Simulation summary

fluorinated m-ZrO2(-111) with 18.0 F/nm², reaction Zr(acnac)* + 3 F* → Zr vacancy + ZrF3(acnac)(g) (acnac = 4-iminopent-2-en-2-olate) at a top Zr atom (originally bonded to 6 F; already out on the surface, 6.4 Å from its lattice site), reconstructed surface, 1.33 nm² cell by rev-vdW-DF2//r2SCAN+rVV10 (remark: not checked against measurements; includes a rearrangement of the surface; the surface has many rebuilt forms, and lower ones may exist; the surface is metastable, as it has a lower form) → desorption energy of the etch product 2.68 eV
tetragonal dititanium nitride (Ti2N) (space group #136), solute Zn atoms, rich limits from the elemental reference phases or the onset of spontaneous vacancy formation, neglecting secondary compound phases by RPBE on r2SCAN geometries (remark: the same calculation in r2SCAN missed its lab check) → equilibrium activation energy of diffusion by Ti vacancies, from its most stable site (Ti-rich) 5.29 eV, equilibrium activation energy of diffusion by Ti vacancies, from its most stable site (N-rich) 3.51 eV
reaction Cu(P(CH3)3)(Cp)* → Cu(P(CH3)3)* + (Cp)* on Al-terminated θ-CuAl2(001) precovered with 3.3 (Cp) per nm², lateral cell area: 1.83 nm² by optB88-vdW//rev-vdW-DF2 (remark: the same calculation in rev-vdW-DF2 missed its lab check on clean surfaces' barriers; the barrier may be far too high, as the path may not begin at the reactant's lowest pose; the surface itself rearranges; the layer rearranges into a higher form than its reference, and a lower one may exist; the search may have missed a lower arrangement of the layer) → activation barrier from the adsorbed reactant 0.36 eV
hexagonal tantalum(III) nitride (TaN) (space group #187), decohesion at a (10-10) layer of vanadium atoms substituting for tantalum, WC-type, V at 2.95 atoms/nm² (1 per 4 primitive cells of the plane), neutral cell, cleavage between planes 1.70 Å apart, N outermost on one fracture face and Ta on the other by PBEsol on rescaled r2SCAN geometries (remark: not checked against measurements; may be of another magnetic state) → change in the rigid work of separation per V atom (from the pure crystal's) -0.44 eV, peak traction (in rigid separation, estimated at r2SCAN's peak opening) 59.5 GPa, relative change in the peak traction (from the pure crystal's, estimated at r2SCAN's peak opening) -5.5 %
4H-SiC (space group P63mc), Cl on C's site next to Sc on Si's site, 4H polytype, charge -1, spin 1/2, on the hexagonal site of C and the quasi-cubic site of Si, about C1 symmetry, nucleus: Si with 3 C at 1.83 to 1.84 Å, 1 Cl at 2.38 Å and 3 Si at 2.63 to 2.64 Å, with the most spin by DD-PBE0 on HSE06 geometries (remark: the isotropic part lacks core polarization) → isotropic ²⁹Si hyperfine coupling a -90.5 MHz, axial ²⁹Si hyperfine coupling b (A∥ = a + 2b) -42.3 MHz
diamond (110) (H-terminated apart from the reacting site), reaction C2H4(g) → C2H4* (addition to dangling bonds; one C atom bonds to the bare site) at a bare C atom, H* on an C next to the site, 1.07 nm² cell by r2SCAN+rVV10 (remark: this method missed its lab check on barriers) → activation barrier (from the adsorbed state) 0.55 eV, transition-state energy (relative to the separated reactants) 0.33 eV, reverse barrier 0.39 eV, overall barrier (largest rise from any state to a later one) 0.55 eV
In2O3 (amorphous), mean spectrum of 8 random O atoms, undefected host, quenched structure no. 7, broadening width 1 eV, energies corrected to reproduce the experimental peak in ZnO by r2SCAN with half a core hole (remark: not checked against measurements; a learned potential made the glass) → peak cross-section of the O K-edge absorption (1st of 2 peaks) 1.09 Mb, peak cross-section of the O K-edge absorption (2nd of 2 peaks) 0.89 Mb
tetragonal moly disilicide (MoSi2) (space group #139), V_Si–P complex, P adjacent to 5 Mo and 9 Si, including the cost of creating the vacancy, PH3 as P source with H2 as by-product, elemental reservoir for the removed Si by PBEsol on rescaled r2SCAN geometries (remark: not checked against measurements; vacancy energies converge slowly with the cell's size in this crystal) → solution energy (without zero-point energy) 0.15 eV, solution energy (with zero-point energy from r2SCAN) -0.03 eV
aqueous cleavage of the Si-O bond of Si(CH3)2-O in the ring Si(CH3)2O(SiH2O) (a cluster model of a low-k organosilicate) by OH⁻, direct reaction in 1 M etchant without forming an adduct, 3 extra explicit solvent waters by ωB97M-V/C-PCM//B3LYP-D4 (remark: this method missed its lab check) → Gibbs energy of the reactant complex relative to the separated reactants (25 °C) 36.9 kJ/mol, Gibbs energy of the transition state relative to the separated reactants (Si-O forms, Si-O breaks and H transfer, 25 °C) 39.4 kJ/mol, Gibbs energy of the product complex relative to the separated reactants (25 °C) -105.3 kJ/mol
SiH3CH3* on CH3-precovered Ni-terminated δ-Ni2Si(100) (cell axes ordered b < a < c, 7.6 CH3 per nm²), lateral cell area: 1.05 nm² by optB88-vdW//rev-vdW-DF2 (remark: the same calculation in rev-vdW-DF2 missed its lab check on clean surfaces; it may split as it lands; it binds differently on the clean surface) → change in adsorption energy from the clean surface (positive if weaker) 1.34 eV
α-Al2O3(0001) bearing 5.1 terminal OH and 5.1 bridging OH per nm² (hydroxylated), reaction O-H* + GaMe3 → O-GaMe2* + CH4 (first ligand exchange), lateral cell size 1.37 nm² by HSE06-D3(BJ)//r2SCAN+rVV10 → calculated gap of the thin slab with its surface states (before the step) 6.73 eV, highest occupied level of the slab (before the step, relative to vacuum) -8.36 eV, lowest unoccupied level of the slab (before the step, relative to vacuum) -1.63 eV, calculated gap of the thin slab with its surface states (at the transition state) 5.51 eV, calculated gap of the thin slab with its surface states (after the step, with any gaseous product gone) 6.09 eV, highest occupied level of the slab (after the step, with any gaseous product gone, relative to vacuum) -7.40 eV
Al (space group Fm-3m), dissolved Be by DFT (r2SCAN) (remark: this method missed its lab check on differences between solutes) → equilibrium activation energy of diffusion by vacancies, from its most stable site 1.33 eV
a-InGaO (In:Ga = 1:2), O atom (bonded to 2 In and 2 Ga; 2.48 Å from the defect) at an O vacancy holding one H (charge -1; as H on metal; the missing O was bonded to 1 In and 2 Ga; nearest metals Ga at 1.5 Å, In at 1.6 Å, Ga at 2.3 Å, Ga at 3.3 Å and In at 3.4 Å) by LAK on r2SCAN geometries (remark: such values missed their lab check; a learned potential made the glass; metals trap two of the electrons, and in HSE06 such forms are almost never as stable as charge +1) → quadrupole coupling C_Q of ¹⁷O -1.69 MHz
gas-phase dissociation Ti(NCO)(NMe2)3 → Ti(NCO)(NMe2)2 + NMe2 by ωB97M-V//ωB97X-D3(BJ) (remark: not checked against measurements) → bond dissociation energy at 0 K 3.24 eV
Si0.5Ge0.5(001) channel strained to Si with HfO2/SiO2 as gate dielectric, O atom (bonded to 3 Hf at 1.95 to 2.23 Å; 0.1 Å into the amorphous SiO2 from the SiO2/HfO2 interface nearest the channel's lower face) in a stack by r2SCAN ΔSCF on HSE06 geometries (remark: atoms' shifts narrowly missed their lab check; one small model of the interface; the alloy is an ordered stand-in; a final state kept from drawing electrons into an empty level) → core-level O 1s binding-energy shift (relative to the mean line inside the amorphous SiO2 on the channel's upper face) -1.17 eV
4-atom nickel cluster on the bare (110) surface of rutile TiO2, not reacted with the substrate by HSE06+D3(BJ)//r2SCAN+rVV10 (remark: the same calculation in r2SCAN+rVV10 missed its lab check; the program warned about an electronic state; depends on the slab's thickness) → energy of the heaped or upright form less the flat-lying form -0.09 eV
tetragonal ditungsten nitride (W2N) (space group #141), freestanding (001) thin film (t = 0.39 nm), 6 atomic planes, both surfaces ending in W 0.14 Å above the adjacent N plane as cut by RPBE on rescaled r2SCAN geometries (remark: this method missed its lab check on elements' work functions) → work function 3.38 eV
hexagonal tantalum diboride (TaB2) (space group #191), Ag interstitial (Ag_i) by DFT (r2SCAN) (remark: not checked against measurements; the ideal crystal is unstable in this method; it pushes an atom of B off its site) → solution energy (against bulk Ag) 9.54 eV
silicon-doped wurtzite Al0.75Sc0.25N (6.25% of the cation sites) with 2.08% compensating cation vacancies, ε = -3% (biaxial), (0001) film, Al32Sc12Si3N48 SQS supercell, collective wurtzite-to-wurtzite inversion via the layered-hexagonal geometry by HSE06 on r2SCAN+rVV10 geometries → calculated band gap (at the transition state) 3.29 eV
(111)-oriented TiN with one NH on every N site of the next growth layer, C atom (in C2H6In; bonded to 3 H and In; one of 2 alike) of the adsorbed product of the step N-H* + InMe3 → N-InMe2* + CH4, θ = 1.08 nm⁻² by r2SCAN ΔSCF on r2SCAN+rVV10 geometries (remark: not checked against measurements; an idealized termination; the product may have lower forms; the hole is probably overscreened in this small cell) → core-level C 1s binding-energy shift (relative to C bonded to 3 H and In in gaseous InMe3, after adding the adsorbate-free surface's work function) -2.30 eV, final-state (screening) part of the C 1s shift (relative to C bonded to 3 H and In in gaseous InMe3, after adding the adsorbate-free surface's work function) -1.58 eV
zinc-blende cadmium(II) telluride (space group #216), Cd vacancy defect neighboring P substituting for Te (VCd–PTe), charge -2, C3v symmetry, local vibrational mode: the 2nd highest of 2 by HSE06 at r2SCAN's lattice (remark: may lie within the host's longitudinal optical band) → harmonic wavenumber (64-site cell, one k-point) 165 cm-1
the aqueous cleavage of the Hf-O bond of HfF3-OSi(OH)3 (a cluster model of a silicate of Hf) by HF with H3O⁺, 3 further explicit waters, etchant at 1 mol/L, its parts already together, an alternative to the lowest path found, a path on which the metal first binds the new group by PBE0-D3(BJ)/SMD//B3LYP-D4 (remark: this method missed its lab check; the metal has fewer neighbors than in many solids, so may react far more easily than its film; the metal may hold too few waters; ωB97M-V's barriers on metals are below measured ones; forms with a further bridge, which can be much lower, were left out) → Gibbs energy barrier at 25 °C (largest rise from the reactants or any minimum reached first) 54.6 kJ/mol
adsorbed NH3 on Rh(111) with preadsorbed O at 11.9 atoms/nm², lateral cell area: 1.01 nm² by rev-vdW-DF2 → shortest bond from adsorbate N to surface Rh 2.14 Å, N-H bond length within the adsorbate 1.03 Å
CH3CH2O adsorbed on the (0001) surface of ruthenium precovered with 0.6 p-cymene per nm², 1.59 nm² cell, cymene: p-cymene by RPBE//rev-vdW-DF2 (remark: the same calculation in rev-vdW-DF2 missed its lab check on clean surfaces; the clean surface's cell may differ in width) → change in adsorption energy from the clean surface (positive if weaker) 0.12 eV